{"compound": "Sn4TeS7", "space_group": "P3m1", "method": "rVV10", "elastic stiffness c33 [GPa]": 28.93, "elastic stiffness c44 [GPa]": 9.16, "Poisson's ratio (Hill)": 0.268}
{"compound": "Nb3WAl2B2", "space_group": "P3m1", "method": "PBEsol", "elastic stiffness c33 [GPa]": 277.9, "elastic stiffness c44 [GPa]": 144.7, "Poisson's ratio (Hill)": 0.231, "polycrystalline longitudinal sound velocity [km/s]": 6.508, "polycrystalline shear wave velocity [km/s]": 3.847, "Debye temperature derived from elastic moduli [K]": 519.0}